DFT results

With GGA-PBEsol, we obtain for Ti₄Ru₂CoCu [Amm2] a density of electronic states g(E) within roughly 0.2 eV on either side of the Fermi level of 0.733 states/eV per atom.
Calculations on Mo₄AuGeC₂ [P6̄m2] (ε_[112̄0] = -0.8%, uniaxial) with MS0 yield a density of electronic states g(E) within roughly 0.2 eV on either side of the Fermi level of 0.540 states/eV per atom.
With r²SCAN, we obtain for SrMoO3 [Imma] (+0.75% uniaxial strain along [001]) (remark: doubtful) a density of electronic states g(E) within roughly 0.2 eV on either side of the Fermi level of 0.405 states/eV per atom.
Calculations on CdIrLi₂ [I4/mmm] with LDA (remark: doubtful) yield a density of electronic states g(E) within roughly 0.2 eV on either side of the Fermi level of 0.340 states/eV per atom and a mean magnitude of the group velocity on the Fermi surface of 6.275 10⁵ m/s.
Calculations on Cs₂Rb₂Hg₂PAs [Pm] with optB86b-vdW yield a density of electronic states g(E) within roughly 0.2 eV on either side of the Fermi level of 0.218 states/eV per atom.
Calculations on PrCoC₂ [Cc] with PBEsol+SOC yield a density of electronic states g(E) within roughly 0.2 eV on either side of the Fermi level of 1.783 states/eV per atom, a largest atomic spin magnetic moment of 1.733 Bohr magnetons and a magnitude of the largest atomic orbital magnetic moment of 1.295 Bohr magnetons.
Calculations on TiFe₄Ir [F4̄3m] (noncoplanar tetrahedral spin state) with LDA yield a density of electronic states g(E) within roughly 0.2 eV on either side of the Fermi level of 1.566 states/eV per atom, a largest atomic spin magnetic moment of 1.304 Bohr magnetons and a total energy with respect to the ferromagnetically initialised state of 76.20 meV per Fe atom.
With r²SCAN, we obtain for LuGe [Cmcm] (in the unit cell of YGe) a density of electronic states g(E) within roughly 0.2 eV on either side of the Fermi level of 0.434 states/eV per atom, a mean magnitude of the group velocity on the Fermi surface of 5.376 10⁵ m/s, a Voigt–Reuss–Hill shear modulus of 43.62 GPa, an aggregate Young's modulus Y (VRH) of 106.1 GPa, a νH of 0.216 and a vL (polycrystal) of 3.648 km/s.
Calculations on VGe₂ [P6₂22] with AM05 yield a density of electronic states g(E) within roughly 0.2 eV on either side of the Fermi level of 0.644 states/eV per atom.
Calculations on Sc₂MnCuGa₄ [Amm2] with GAM yield a density of electronic states g(E) within roughly 0.2 eV on either side of the Fermi level of 0.510 states/eV per atom, a spin polarization near EF of -41.74 % and a largest atomic spin magnetic moment of 3.085 Bohr magnetons.
With r²SCAN, we obtain for V3Co [Pm-3n] (-2% biaxial strain in the (110) plane) a density of electronic states g(E) within roughly 0.2 eV on either side of the Fermi level of 0.649 states/eV per atom, a strain energy per atom of 13.13 meV atom⁻¹ and a mean biaxial stress (tension positive) of -8.829 GPa.
With HSE, we obtain for UNi₂P₂ [P4/nmm] a density of electronic states g(E) within roughly 0.2 eV on either side of the Fermi level of 0.255 states/eV per atom, a spin polarization near EF of 23.52 % and a largest atomic spin magnetic moment of 2.014 Bohr magnetons.